DFT results

| crystal | symmetry | case | method | remark | result |
|---|---|---|---|---|---|
| hexagonal ruthenium boride (Ru2B3) | P63/mmc | (10-10) slab, thickness t = 5.0 Å | PET-MAD-S 1.6 (machine-learned potential) | - | E_surf 2.9 J/m2 |
| monoclinic Mo1 S2 Se2 W1 | Pm | - | PET-OMAD-S+D3(BJ) (machine-learned potential) | - | formation enthalpy -0.8 eV per atom |
| rhombohedral Ge7 Si1 | R3 | - | DFT-PBEsol | - | mass density 5.417 g/cm3; mean distance to the closest neighbouring atom 2.437 Å; a 9.750 Å; lattice constant c 5.993 Å; mean bond length at the Si site for 4-fold coordination 2.431 Å; mean bond length at the Ge site for 4-fold coordination 2.477 Å |
| orthorhombic zirconium tantalum carbide (ZrTa2C3) | Immm | - | PET-OMat-S (machine-learned potential) | - | mean atomic volume 12 Å³/atom |
| CaZn5O6 | P3m1 | neutral Zn vacancy (site 3 of 5), 36-atom cell | HSEsol | - | computed largest gap near E_F 2.367 eV; computed electronic gap between occupied and empty levels 0.000 eV; largest atomic spin magnetic moment 0.457 Bohr magnetons |
| S phase (MgCuAl2) | - | Cd_Mg, on 1 of 12 sublattice sites | r2SCAN+D3(BJ)-ATM | doubtful: it includes the strain energy of another functional's geometry | substitution energy E_sub 0.7 eV |
| orthorhombic Ru-Pt compound Ru3Pt | Imm2 | (1 0 0) slab, thickness t = 5.4 Å | DFT-r2SCAN | - | E_vac − E_F 4.7 eV |
| orthorhombic Ge2 Si2 Ti1 V1 | F222 | - | MACE-MPA-0 (machine-learned potential) | - | formation enthalpy -0.4 eV per atom |
| monoclinic Br2 Cd1 Cl2 Zn1 | Cm | - | PBE+rVV10L | - | m_e* 0.30 m_0 |
| Zr2InC MAX phase | - | Zr_i⁰, 32 atoms/cell | DFT-r2SCAN | - | largest displacement of a host atom 1.791 Å |
| F1 Li2 O2 V1 | - | (100) surface slab, ~9 Å thick, indexed on the ordered crystal's axes, outermost V replaced by Fe | DFT-PBEsol | - | E_vac − E_F 4.2 eV |
| PdNi | - | (110) film, about 9 Å thick ({100} on the underlying cubic axes), with Cu for the outermost Pd | DFT-PBEsol | - | net magnetization 0.4 Bohr magnetons per atom |